Simulation summary

Compound, Symmetry, Method, Result
MgZn2Ga3, "R-3m, #166", r²SCAN, colour CIELAB (L*) 94; colour CIELAB (a*) 0.00; colour CIELAB (b*) 1; colour CIELAB (C*) 1
NiC8H12S4, "P-1, #2", r²SCAN+rVV10, electron density of states mass 3.0 m_e; effective density of conduction states at 300 K 1.3e+20 per cm³; distance to the next conduction band 1.35 eV; hole mass 0.78 m_e; hole density of states mass 0.97 m_e; effective density of valence states at 300 K 2.4e+19 per cm³